Computed values

Q: What does r2SCAN+rVV10 give for lead-doped HfO2 in the polar Pca2_1 phase, Pb on 9.38% of cation sites with compensating V_O on 4.69% of O sites (relaxed lattice parameters and positions (zero stress), one Hf29Pb3O61 SQS, no configurational averaging)?
A: The mean net Bader charge of Pb is 1.36 e, the mean net Bader charge of Hf is 2.72 e and the mean net Bader charge of O is -1.36 e.